Q: What does DFT-r2SCAN give for orthorhombic Mg2Pt5Si (magnesium platinum silicide) (Pbam, orthorhombic)?
A: The plasma frequency is 2.96 eV, the v_F,rms is 6.14 ×10⁵ m/s, the resistivity–mean free path product (ρλ) is 35.9 ×10⁻¹⁶ Ω m², the minimum unscreened plasma frequency is 2.67 eV, the maximum Drude plasma frequency is 3.33 eV and the electrical resistivity times electron mean free path (ρ·λ) for transport along the best axis is 29.4 ×10⁻¹⁶ Ω m².

Task: estimate the DFT-r2SCAN result for Hf2CoIn (C2/m).
Answer: plasma frequency 3.56 eV, v_F,rms 3.48 ×10⁵ m/s, resistivity–mean free path product (ρλ) 15.2 ×10⁻¹⁶ Ω m², minimum unscreened plasma frequency 2.01 eV, maximum Drude plasma frequency 5.06 eV and electrical resistivity times electron mean free path (ρ·λ) for transport along the best axis 8.28 ×10⁻¹⁶ Ω m²

Q: What does r2SCAN+rVV10 give for Cu3InTe4 (P-4m2)?
A: The plasma frequency is 3.04 eV, the v_F,rms is 4.68 ×10⁵ m/s, the resistivity–mean free path product (ρλ) is 26.2 ×10⁻¹⁶ Ω m², the minimum unscreened plasma frequency is 1.99 eV, the maximum Drude plasma frequency is 3.45 eV and the electrical resistivity times electron mean free path (ρ·λ) for transport along the best axis is 20.4 ×10⁻¹⁶ Ω m².

Task: estimate the DFT-r2SCAN result for cubic La-Y-In compound LaYIn4 (F-43m, cubic).
Answer: plasma frequency 3.34 eV, v_F,rms 4.99 ×10⁵ m/s and resistivity–mean free path product (ρλ) 24.5 ×10⁻¹⁶ Ω m²

Task: estimate the DFT-r2SCAN result for Hf2Ir (Fd-3m).
Answer: plasma frequency 1.92 eV, v_F,rms 1.86 ×10⁵ m/s and resistivity–mean free path product (ρλ) 26.1 ×10⁻¹⁶ Ω m²

Task: estimate the DFT-r2SCAN result for orthorhombic Zr-V-Mo compound ZrVMo (Imma, orthorhombic).
Answer: plasma frequency 4.17 eV, v_F,rms 3.46 ×10⁵ m/s, resistivity–mean free path product (ρλ) 10.7 ×10⁻¹⁶ Ω m², minimum unscreened plasma frequency 3.50 eV, maximum Drude plasma frequency 5.19 eV and electrical resistivity times electron mean free path (ρ·λ) for transport along the best axis 7.42 ×10⁻¹⁶ Ω m²

Q: What does DFT-r2SCAN give for tetragonal Ta-Ir-Al compound TaIr4Al3 (P4/mmm, tetragonal)?
A: The plasma frequency is 5.61 eV, the v_F,rms is 9.04 ×10⁵ m/s, the resistivity–mean free path product (ρλ) is 14.7 ×10⁻¹⁶ Ω m², the minimum unscreened plasma frequency is 5.36 eV, the maximum Drude plasma frequency is 5.73 eV and the electrical resistivity times electron mean free path (ρ·λ) for transport along the best axis is 13.4 ×10⁻¹⁶ Ω m².

Task: estimate the DFT-r2SCAN result for rhombohedral Sc2AsSe (R-3m, rhombohedral).
Answer: plasma frequency 4.50 eV, v_F,rms 6.11 ×10⁵ m/s, resistivity–mean free path product (ρλ) 15.5 ×10⁻¹⁶ Ω m², minimum unscreened plasma frequency 4.09 eV, maximum Drude plasma frequency 4.69 eV and electrical resistivity times electron mean free path (ρ·λ) for transport along the best axis 14.4 ×10⁻¹⁶ Ω m²

Q: What does DFT-r2SCAN give for La2Pt2Au (P4/mbm)?
A: The plasma frequency is 3.64 eV, the v_F,rms is 4.20 ×10⁵ m/s, the resistivity–mean free path product (ρλ) is 17.3 ×10⁻¹⁶ Ω m², the minimum unscreened plasma frequency is 3.56 eV, the maximum Drude plasma frequency is 3.80 eV and the electrical resistivity times electron mean free path (ρ·λ) for transport along the best axis is 15.4 ×10⁻¹⁶ Ω m².

Q: What does DFT-r2SCAN give for tetragonal Nb-Al compound Nb5Al3 (I4/mcm, tetragonal)?
A: The plasma frequency is 2.65 eV, the v_F,rms is 2.99 ×10⁵ m/s, the resistivity–mean free path product (ρλ) is 22.9 ×10⁻¹⁶ Ω m², the minimum unscreened plasma frequency is 2.09 eV, the maximum Drude plasma frequency is 3.52 eV and the electrical resistivity times electron mean free path (ρ·λ) for transport along the best axis is 15.0 ×10⁻¹⁶ Ω m².

Q: What does DFT-r2SCAN give for rhombohedral Ca-Y-Ag-Al compound CaY2Ag2Al7 (R-3m, rhombohedral)?
A: The plasma frequency is 3.99 eV, the v_F,rms is 5.49 ×10⁵ m/s, the resistivity–mean free path product (ρλ) is 18.3 ×10⁻¹⁶ Ω m², the minimum unscreened plasma frequency is 3.40 eV, the maximum Drude plasma frequency is 4.26 eV and the electrical resistivity times electron mean free path (ρ·λ) for transport along the best axis is 15.5 ×10⁻¹⁶ Ω m².

Task: estimate the r2SCAN+rVV10 result for hexagonal SrPtTe (strontium platinum telluride) (P63/mmc, hexagonal).
Answer: plasma frequency 1.17 eV, v_F,rms 6.05 ×10⁵ m/s, resistivity–mean free path product (ρλ) 236 ×10⁻¹⁶ Ω m², minimum unscreened plasma frequency 0.43 eV, maximum Drude plasma frequency 1.41 eV and electrical resistivity times electron mean free path (ρ·λ) for transport along the best axis 171 ×10⁻¹⁶ Ω m²

Q: What does DFT-r2SCAN give for Y2AgAu (P4/mmm)?
A: The plasma frequency is 4.95 eV, the v_F,rms is 6.19 ×10⁵ m/s, the resistivity–mean free path product (ρλ) is 13.1 ×10⁻¹⁶ Ω m², the minimum unscreened plasma frequency is 4.81 eV, the maximum Drude plasma frequency is 5.23 eV and the electrical resistivity times electron mean free path (ρ·λ) for transport along the best axis is 11.9 ×10⁻¹⁶ Ω m².

Q: What does DFT-r2SCAN give for tetragonal Ta-Nb-Cr compound Ta4NbCr (P4/mmm, tetragonal)?
A: The plasma frequency is 6.65 eV, the v_F,rms is 5.16 ×10⁵ m/s, the resistivity–mean free path product (ρλ) is 6.09 ×10⁻¹⁶ Ω m², the minimum unscreened plasma frequency is 4.44 eV, the maximum Drude plasma frequency is 7.51 eV and the electrical resistivity times electron mean free path (ρ·λ) for transport along the best axis is 4.75 ×10⁻¹⁶ Ω m².

Task: estimate the DFT-r2SCAN result for Ca2Fe3Al9 (C2/c).
Answer: plasma frequency 2.18 eV, v_F,rms 2.56 ×10⁵ m/s, resistivity–mean free path product (ρλ) 28.9 ×10⁻¹⁶ Ω m², minimum unscreened plasma frequency 1.57 eV, maximum Drude plasma frequency 2.52 eV and electrical resistivity times electron mean free path (ρ·λ) for transport along the best axis 22.7 ×10⁻¹⁶ Ω m²

Q: What does DFT-r2SCAN give for cubic Ca-Y-Zn-Ga compound CaYZnGa (F-43m, cubic)?
A: The plasma frequency is 4.18 eV, the v_F,rms is 6.34 ×10⁵ m/s and the resistivity–mean free path product (ρλ) is 19.2 ×10⁻¹⁶ Ω m².

Task: estimate the DFT-r2SCAN result for Y2IrCu (Fm-3m).
Answer: plasma frequency 5.00 eV, v_F,rms 5.84 ×10⁵ m/s and resistivity–mean free path product (ρλ) 11.8 ×10⁻¹⁶ Ω m²

Q: What does DFT-r2SCAN give for Ba2InAl4Ge3 (P-4m2)?
A: The plasma frequency is 4.76 eV, the v_F,rms is 7.79 ×10⁵ m/s, the resistivity–mean free path product (ρλ) is 18.8 ×10⁻¹⁶ Ω m², the minimum unscreened plasma frequency is 1.26 eV, the maximum Drude plasma frequency is 5.76 eV and the electrical resistivity times electron mean free path (ρ·λ) for transport along the best axis is 13.1 ×10⁻¹⁶ Ω m².

Q: What does DFT-r2SCAN give for tetragonal Ni-Ag-Zn compound NiAgZn2 (P4/mmm, tetragonal)?
A: The plasma frequency is 7.55 eV, the v_F,rms is 9.69 ×10⁵ m/s, the resistivity–mean free path product (ρλ) is 9.02 ×10⁻¹⁶ Ω m², the minimum unscreened plasma frequency is 6.99 eV, the maximum Drude plasma frequency is 8.55 eV and the electrical resistivity times electron mean free path (ρ·λ) for transport along the best axis is 7.91 ×10⁻¹⁶ Ω m².

Task: estimate the DFT-r2SCAN result for CoNi2Pt (I4/mmm).
Answer: plasma frequency 6.34 eV, v_F,rms 4.18 ×10⁵ m/s, resistivity–mean free path product (ρλ) 6.44 ×10⁻¹⁶ Ω m², minimum unscreened plasma frequency 6.32 eV, maximum Drude plasma frequency 6.35 eV and electrical resistivity times electron mean free path (ρ·λ) for transport along the best axis 6.35 ×10⁻¹⁶ Ω m²

Q: What does DFT-r2SCAN give for orthorhombic Ba-Ni-Rh compound BaNi2Rh (Pmmn, orthorhombic)?
A: The plasma frequency is 2.65 eV, the v_F,rms is 3.00 ×10⁵ m/s, the resistivity–mean free path product (ρλ) is 21.8 ×10⁻¹⁶ Ω m², the minimum unscreened plasma frequency is 0.93 eV, the maximum Drude plasma frequency is 3.35 eV and the electrical resistivity times electron mean free path (ρ·λ) for transport along the best axis is 13.0 ×10⁻¹⁶ Ω m².

Q: What does DFT-r2SCAN give for tetragonal Zr-Ta-Pt compound Zr2TaPt (P4/mmm, tetragonal)?
A: The plasma frequency is 5.44 eV, the v_F,rms is 5.27 ×10⁵ m/s, the resistivity–mean free path product (ρλ) is 9.24 ×10⁻¹⁶ Ω m², the minimum unscreened plasma frequency is 4.32 eV, the maximum Drude plasma frequency is 5.92 eV and the electrical resistivity times electron mean free path (ρ·λ) for transport along the best axis is 8.00 ×10⁻¹⁶ Ω m².

Task: estimate the DFT-r2SCAN result for tetragonal Ni15In4Si (nickel indium silicide) (P4/mmm, tetragonal).
Answer: plasma frequency 3.34 eV, v_F,rms 2.67 ×10⁵ m/s, resistivity–mean free path product (ρλ) 15.0 ×10⁻¹⁶ Ω m², minimum unscreened plasma frequency 2.91 eV, maximum Drude plasma frequency 3.54 eV and electrical resistivity times electron mean free path (ρ·λ) for transport along the best axis 13.5 ×10⁻¹⁶ Ω m²

Q: What does DFT-r2SCAN give for trigonal Ta-Nb-Mo compound Ta2Nb3Mo4 (P-3m1, trigonal)?
A: The plasma frequency is 6.31 eV, the v_F,rms is 6.26 ×10⁵ m/s, the resistivity–mean free path product (ρλ) is 8.36 ×10⁻¹⁶ Ω m², the minimum unscreened plasma frequency is 5.97 eV, the maximum Drude plasma frequency is 6.47 eV and the electrical resistivity times electron mean free path (ρ·λ) for transport along the best axis is 7.94 ×10⁻¹⁶ Ω m².

Task: estimate the r2SCAN+rVV10 result for SrAu2Bi (Fm-3m).
Answer: plasma frequency 6.20 eV, v_F,rms 8.49 ×10⁵ m/s and resistivity–mean free path product (ρλ) 11.8 ×10⁻¹⁶ Ω m²

Q: What does DFT-r2SCAN give for cubic Ta-Ru-Rh-In compound TaRuRhIn (F-43m, cubic)?
A: The plasma frequency is 2.69 eV, the v_F,rms is 3.03 ×10⁵ m/s, the resistivity–mean free path product (ρλ) is 21.4 ×10⁻¹⁶ Ω m² and the transport spin polarization P_t is 68 %.

Q: What does DFT-r2SCAN give for tetragonal Y-Hf-Ru compound YHfRu2 (P4/mmm, tetragonal)?
A: The plasma frequency is 5.75 eV, the v_F,rms is 7.66 ×10⁵ m/s, the resistivity–mean free path product (ρλ) is 11.8 ×10⁻¹⁶ Ω m², the minimum unscreened plasma frequency is 5.61 eV, the maximum Drude plasma frequency is 5.82 eV and the electrical resistivity times electron mean free path (ρ·λ) for transport along the best axis is 11.5 ×10⁻¹⁶ Ω m².

Q: What does DFT-r2SCAN give for orthorhombic La-Y-Ru compound LaY2Ru (Cmcm, orthorhombic)?
A: The plasma frequency is 2.46 eV, the v_F,rms is 2.59 ×10⁵ m/s, the resistivity–mean free path product (ρλ) is 22.7 ×10⁻¹⁶ Ω m², the minimum unscreened plasma frequency is 2.08 eV, the maximum Drude plasma frequency is 2.90 eV and the electrical resistivity times electron mean free path (ρ·λ) for transport along the best axis is 17.8 ×10⁻¹⁶ Ω m².

Task: estimate the DFT-r2SCAN result for orthorhombic NbCoB3 (niobium cobalt boride) (Cmcm, orthorhombic).
Answer: plasma frequency 3.87 eV, v_F,rms 4.34 ×10⁵ m/s, resistivity–mean free path product (ρλ) 15.2 ×10⁻¹⁶ Ω m², minimum unscreened plasma frequency 3.20 eV, maximum Drude plasma frequency 4.55 eV and electrical resistivity times electron mean free path (ρ·λ) for transport along the best axis 11.1 ×10⁻¹⁶ Ω m²

Task: estimate the DFT-r2SCAN result for orthorhombic W-Mo-Ni-Ru compound WMoNiRu (Pmmm, orthorhombic).
Answer: plasma frequency 6.14 eV, v_F,rms 5.61 ×10⁵ m/s, resistivity–mean free path product (ρλ) 8.37 ×10⁻¹⁶ Ω m², minimum unscreened plasma frequency 5.96 eV, maximum Drude plasma frequency 6.31 eV and electrical resistivity times electron mean free path (ρ·λ) for transport along the best axis 7.89 ×10⁻¹⁶ Ω m²

Q: What does DFT-r2SCAN give for Ba3RhPd (P21/m)?
A: The plasma frequency is 2.12 eV, the v_F,rms is 3.23 ×10⁵ m/s, the resistivity–mean free path product (ρλ) is 37.3 ×10⁻¹⁶ Ω m², the minimum unscreened plasma frequency is 1.83 eV, the maximum Drude plasma frequency is 2.41 eV and the electrical resistivity times electron mean free path (ρ·λ) for transport along the best axis is 30.5 ×10⁻¹⁶ Ω m².

Task: estimate the DFT-r2SCAN result for cubic Pd-Au-Zn compound Pd2AuZn (Fm-3m, cubic).
Answer: plasma frequency 5.69 eV, v_F,rms 8.52 ×10⁵ m/s and resistivity–mean free path product (ρλ) 15.3 ×10⁻¹⁶ Ω m²